Calculated properties

| Crystal | Space group | System | Theory | Result |
|---|---|---|---|---|
| hexagonal La2O3 | P-3m1 | Y on La's site, charge +1, spin 1/2, about C1 symmetry | r²SCAN on HSE06 geometries | combined contribution of all lanthanum atoms to the net spin magnetisation -0.02 electrons; combined contribution of all oxygen atoms to the net spin magnetisation 1.03 electrons; combined contribution of all yttrium atoms to the net spin magnetisation -0.01 electrons |
| monoclinic ZrO2 | P21/c | La on Zr's site next to N on O's site, charge +3, spin 1/2, on the O site with 3 Zr at a mean 2.09 Å, about C1 symmetry | DD-PBE0 on HSE06 geometries | combined contribution of all lanthanum atoms to the net spin magnetisation 0.00 electrons; combined contribution of all nitrogen atoms to the net spin magnetisation 0.65 electrons; combined contribution of all oxygen atoms to the net spin magnetisation 0.33 electrons; combined contribution of all zirconium atoms to the net spin magnetisation 0.02 electrons |